In$_{2}$BiSbSe$_{4}$ [P2/m] ((001) biaxial strain, ε$_{∥}$ = +1.6%, ε$_{⊥}$ = 0) was studied in HSEsol, where its theoretical band gap equals 0.0 eV.